Simulation summary

formula, system, method, remark, result
polar orthorhombic (Pca21) Hf0.5Zr0.5O2 with Ga on 6.25% of the cation sites and compensating vacancies on 1.56% of the O sites, "stress-free, one quasi-random Hf15Zr15Ga2O63 cell, uniform polarization reversal through the tetragonal structure", HSE06 on r2SCAN+rVV10 geometries, not checked against measurements; the tetragonal structure is distorted, energy barrier for polarization reversal 40.8 meV per formula unit
Y-doped polar orthorhombic Hf₀.₅Zr₀.₅O₂ (Pca2₁) with Y on 6.25% of cation sites and charge-compensating vacancies on 1.56% of O sites, "Hf₁₅Zr₁₅Y₂O₆₃ SQS (one configuration), (111) film strained biaxially by -1%, collective polarization reversal, o-t-o path", DFT (r2SCAN), not checked against measurements; probably an upper bound, energy barrier for polarization reversal 49.1 meV per formula unit
polar Pca2₁ phase of Hf₀.₅Zr₀.₅O₂ with 6.25 cat.% Ge, "Hf₁₅Zr₁₅Ge₂O₆₄ SQS (one configuration), (001) film strained biaxially by +1%, collective polarization reversal, o-t-o path", DFT (LDA), not checked against measurements; the tetragonal structure is distorted, energy barrier for polarization reversal 34.0 meV per formula unit; energy difference between the reversed and initial states at fixed dopant positions 8.7 meV per formula unit; Ps = ΔP/2 along the c axis 45.5 μC cm⁻²
Mg-Si co-doped wurtzite GaN with 25% Mg and 25% Si on the cation sites, "zero pressure, single Ga₂₄Mg₁₂Si₁₂N₄₈ SQS realization, uniform (no nucleation or domain walls) switching through the layered hexagonal structure", DFT (PBEsol), not checked against measurements, energy barrier for polarization reversal 370.9 meV per formula unit; energy difference between the reversed and initial states at fixed dopant positions 17.5 meV per formula unit; Ps = ΔP/2 along the c axis 133.1 μC cm⁻²
wurtzite GaN with Ca on 12.5% of the cation sites and Ti on 12.5% of the cation sites, "stress-free, one quasi-random Ga36Ca6Ti6N48 cell, lowest unconstrained path found for polarization reversal in 48 formula units", DFT (r2SCAN), not checked against measurements, energy barrier for polarization reversal 75.4 meV per formula unit
polar orthorhombic (Pca21) Hf0.5Zr0.5O2 with Gd on 6.25% of the cation sites and compensating vacancies on 1.56% of the O sites, "(111) film at -1% biaxial strain, one quasi-random Hf15Zr15Gd2O63 cell, uniform polarization reversal with oxygen crossing the cation planes, through Pbcm", HSE06 on r2SCAN+rVV10 geometries, not checked against measurements, energy barrier for polarization reversal 165.3 meV per formula unit
polar orthorhombic (Pca21) HfO2 with Bi on 12.5% of the cation sites and compensating vacancies on 3.12% of the O sites, "stress-free, one quasi-random Hf28Bi4O62 cell, lowest unconstrained path found for polarization reversal in 32 formula units", DFT (r2SCAN), not checked against measurements, energy barrier for polarization reversal 32.3 meV per formula unit
orthorhombic Pca2₁ HfO₂, "(101) film, ε_biax = -2%, homogeneous ferroelectric switching with a tetragonal intermediate structure", r2SCAN+rVV10, not checked against measurements, energy barrier for polarization reversal 86.3 meV per formula unit; Ps = ΔP/2 along the c axis 58.0 μC cm⁻²; out-of-plane spontaneous polarisation 42.5 μC cm⁻²
polar orthorhombic (Pca21) ZrO2 with Ti on 6.25% of the cation sites, "(001) film at -3% biaxial strain, one quasi-random Zr30Ti2O64 cell, lowest unconstrained path found for polarization reversal in 32 formula units", DFT (r2SCAN), not checked against measurements; the path passes a structure below both polar states, energy barrier for polarization reversal 23.5 meV per formula unit
Zn-Si co-doped wurtzite GaN with 8.33% Zn and 8.33% Si on the cation sites, "σ = 0, Ga₄₀Zn₄Si₄N₄₈ SQS (one configuration), lowest path found for P reversal of 48 f.u., no constraint on the path", DFT (LDA), not checked against measurements, energy barrier for polarization reversal 109.5 meV per formula unit
"Gd,Sc-codoped polar orthorhombic (Pca2_1) ZrO₂ with Gd on 3.12% and Sc on 3.12% of the cation sites and compensating vacancies on 1.56% of the O sites", "stress-free boundary conditions, one quasirandom Zr₃₀GdScO₆₃ simulation cell, whole-cell polarization switching that swaps polar and spacer layers", HSE06 on r2SCAN+rVV10 geometries, not checked against measurements, energy barrier for polarization reversal 35.2 meV per formula unit
polar orthorhombic (Pca21) Hf₀.₅Zr₀.₅O₂ with Al on 12.5% of the cation sites and Ta on 12.5% of the cation sites, "stress-free boundary conditions, one quasirandom Hf₁₂Zr₁₂Al₄Ta₄O₆₄ simulation cell, whole-cell polarization switching that swaps polar and spacer layers", DFT (PBEsol), not checked against measurements, energy barrier for polarization reversal 25.3 meV per formula unit; energy difference between the reversed and initial states at fixed dopant positions 8.3 meV per formula unit; Ps = ΔP/2 along the c axis 38.7 μC cm⁻²